Computed values

Formula	Symmetry	Case	Method	Result
orthorhombic InGaAl₂Sb₄	P222	-	GGA-PBEsol	V/N 24 A^3/atom
PbSe2	I4/mcm	-	GGA-PBEsol	theoretical band gap 0.0 eV
tetragonal Pt₄NiCu₃	P4/mmm	-	GGA-PBEsol	elastic constant C44 111.3 GPa; highest Γ-point phonon frequency of the simulation cell 246.2 cm⁻¹; isotropic Poisson ratio (VRH) 0.347; isotropic aggregate V_P 4.564 km/s; aggregate shear-wave velocity V_S 2.207 km/s; Debye temperature derived from elastic moduli 312.7 K
monoclinic MgCdZnHgSe₄	Pm	2/2 SL	r²SCAN	V/N 27 A^3/atom